Simulation summary

Q: What does r2SCAN give for a defect pair of a magnesium substitutional on silicon and a titanium substitutional on silicon in 4H-carborundum (4H polytype, charge -2, on the Si site with 4 C at 1.88 to 1.89 Å, atom: Ti with 4 C at 1.91 to 2.04 Å, part of the defect)?
A: The ground-state Bader charge of Ti is 1.74 e.

Task: estimate the r2SCAN on r2SCAN+rVV10 geometries result for a Ti atom (bonded to 4 Cl, and to O and F of the surface) of intact adsorbed TiCl4 on amorphous HfO2 with a surface fluorine density of 6.7 nm⁻² (θ = 0.84 nm⁻²) (remark: one small patch, and a learned potential made the glass; the surface is metastable, as it has a lower form; a bond of the surface opens).
Answer: Bader charge on Ti in the ground state 2.10 e

Task: estimate the r2SCAN on r2SCAN+rVV10 geometries result for a Ti atom (in Cl3Ti; bonded to 3 Cl, and to As of the surface) of the adsorbed product of the step TiCl4 → TiCl3* + Cl* on bare (110) face of InAs (θ = 0.64 nm⁻²) (remark: the product may have lower forms; less sure, as electrons probably drifted into a level that the hole pulls down).
Answer: Q_Bader of Ti (final state, incl. core-hole charge) 1.47 e and increase in the adsorbate's Bader electron population with the core hole (an overestimate of the charge transfer) 0.96

Q: What does r2SCAN give for an Ti atom inserted into amorphous Al3O3N (charge state +2, averaged over the lowest-energy site in each cell) (remark: a learned potential made the glass)?
A: The Bader charge of Ti is 1.46 e and the total magnetic moment is 1 Bohr magnetons.

Q: What does r2SCAN on r2SCAN+rVV10 geometries give for a surface Ti atom (bonded to 4 O, and to 2 F of the adsorbate; 1.7 Å below the adsorbate-free surface's top heavy atom) beside reacted NF3 (split into NO (with O from the slab, with no bond to the surface) and 3 × F (on Ti)) on hydroxyl-covered anatase TiO2(001) with a terminal OH density of 4.7 × 10¹⁴ cm⁻² (θ = 0.78 nm⁻²) (remark: the real surface's full reconstruction is left out; other products may be lower; less sure, as electrons probably drifted into a level that the hole pulls down)?
A: The Q_Bader of Ti (final state, incl. core-hole charge) is 2.18 e.

Q: What does r2SCAN on r2SCAN+rVV10 geometries give for a surface Ti atom (bonded to 8 Si, and to N of the adsorbate; 0.1 Å above the adsorbate-free surface's top heavy atom; one of 2 alike) beside intact adsorbed HfCp(NMe2)3 on clean C54-TiSi2(001) (θ = 0.64 nm⁻²) (remark: the thin slab distorts; the surface is metastable, as it has a lower form; partly dissociated, with a bond stretched by over 18%; at best metastable, as a reacted form is lower)?
A: The Bader charge on Ti in the ground state is 1.39 e and the Q_Bader of Ti (final state, incl. core-hole charge) is 0.98 e.

Q: What does r2SCAN on r2SCAN+rVV10 geometries give for a Ti atom (in a molecule with no bond to the surface; bonded to 4 N) of intact adsorbed Ti(NMe2)4 on β-Si3N4(0001) with 6.0 NH2 and 6.0 NH per nm² (coverage 0.67 per nm²)?
A: The Bader charge on Ti in the ground state is 2.02 e, the Q_Bader of Ti (final state, incl. core-hole charge) is 1.74 e and the increase in the adsorbate's Bader electron population with the core hole (an overestimate of the charge transfer) is 0.07.

Task: estimate the r2SCAN result for a titanium substitutional on niobium in niobium disilicide (NbSi2) (P6222, no. 180).
Answer: Bader charge on Ti 1.27 e, magnetic moment on the Ti atom 0 Bohr magnetons, relaxation volume ΔV_rel -1.6 Å³, closest Ti-Si contact 2.58 Å and closest Ti-Nb contact 3.24 Å

Task: estimate the r2SCAN result for Ti migration by the vacancy mechanism in HfC (Fm-3m) (on Hf's site, paired with a vacancy of Hf).
Answer: Q_B(Ti, TS) from Bader charge analysis 1.71 e, transition-state titanium magnetic moment 0 Bohr magnetons, relaxation volume at the saddle point 6.0 Å³ and shortest Ti-C interatomic distance at the saddle point 1.92 Å

Task: estimate the r2SCAN result for one Ti interstitial in porous carbon-doped oxide (SiCOH) with a methyl-to-Si ratio of 2/3 (defect charge 0, ensemble average over cells) (remark: the glass is a bond-switching model).
Answer: Bader charge of titanium (Ti) at the beginning of the diffusion hop 1.73 e, total magnetization at the starting point of the migration path 1.3 Bohr magnetons, minimum Ti–neighbour separation at the beginning of the migration path 1.88 Å and distortion energy of the amorphous matrix in the initial state of migration 10.42 eV

Q: What does r2SCAN on r2SCAN+rVV10 geometries give for a surface Ti atom (bonded to 9 Ti, and to O of the adsorbate; level with the adsorbate-free surface's top heavy atom) beside reacted iPrOH (split into C3H7O (on Ti) and H (on Ti)) on adsorbate-free Ti(0001) (θ = 0.84 nm⁻²) (remark: other products may be lower)?
A: The Bader charge on Ti in the ground state is 0.12 e and the Q_Bader of Ti (final state, incl. core-hole charge) is -0.54 e.

Q: What does r2SCAN give for a defect pair of a titanium substitutional on indium and a zinc substitutional on indium in cubic diindium trioxide (charge 0, on the In site with 6 O at 2.18 Å and the In site with 6 O at 2.13 to 2.23 Å, atom: Ti with 6 O at 1.86 to 2.14 Å, part of the defect)?
A: The ground-state Bader charge of Ti is 2.33 e.